DFT results

| compound | space group | case | functional | remark | electron affinity [eV] | lab value |
|---|---|---|---|---|---|---|
| Ga3AlN4 (11-20) | P3m1, trigonal | 7.9 Å thick film | GGA-PBEsol | - | 3.89 | - |
| MnWO4 | P2/c | (001) surface, 10.0 Å film | GGA-PBE | - | 4.24 | - |
| Si5C3 | - | atomically thin sheet | HSEsol | - | 3.18 | - |
| rock-salt PbSe (001) | Fm-3m, cubic | 6.2 Å thick film | r2SCAN meta-GGA | - | 2.92 | PbSe (Fm-3m): electron affinity = 4.2 eV |
| Ge5Si | Imm2 | (100) surface, 8.0 Å film, hydrogen-capped | HSE06 hybrid DFT | - | 3.00 | - |
| SnSeS (110) | Imma, orthorhombic | 5.4 Å thick film | HSE06@PBE | - | 4.63 | - |
| TiGeO4 (001) | I41/a, tetragonal | 7.7 Å thick film | HSE06 hybrid DFT | - | 4.25 | - |
| Bi2Te3 | - | neutral vacant tellurium site (6-fold site) in a sheet, simulation box of 35 atoms | HSE06 hybrid DFT | - | 4.24 | - |
| K2HgO2 (100) | I4/mmm, tetragonal | 7.8 Å thick film | HSE06@PBE | - | 1.35 | - |
| anatase (TiO2) | - | (110) slab, 6.7 Å thick film | GGA-PBE | - | 4.26 | TiO2 (anatase, I41/amd): electron affinity = 3.9 eV |
| AlNbN2Br2 | Pm, monoclinic | atomically thin sheet, 1 layer thick | HSE06 hybrid DFT | - | 4.10 | - |
| Ga2TeSe | P-3m1, trigonal | atomically thin sheet, N = 3 layers | MS2 | doubtful | 4.24 | - |